compound	system	theory	remark	result
H_i near the h-BN/1L-WSe$_2$ interface	at a depth of 0.5 Å inside the single-layer WSe$_2$ measured from interface 2, with 1 N bond(s) in the +1 charge state and 1 B bond(s) in the -1 charge state	HSE06+D3(BJ)	one site in one model	net spin magnetic moment in charge state +1 0.00 Bohr magnetons; shortest interatomic distance from the H atom to a bonded neighbour, N, charge state +1 1.061 Å; intrinsic atomic orbital charge, H atom, q = +1 0.32 e
TiCl$_2$* → TiCl* + Cl* on Si/Ti-terminated Ti$_5$Si$_3$(0001)	-	harmonic transition-state theory on rev-vdW-DF2	this method missed its lab check on barriers; the program warned about an electronic state	log₁₀ of the forward rate constant k$_f$ (s⁻¹) at 200 °C 9.0; log₁₀ of the forward rate constant k$_f$ (s⁻¹) at 300 °C 9.6; log₁₀ of the forward rate constant k$_f$ (s⁻¹) at 400 °C 10.1; common logarithm of the rate constant of the back reaction in s⁻¹ per site, at 300 °C and unit coverages 5.6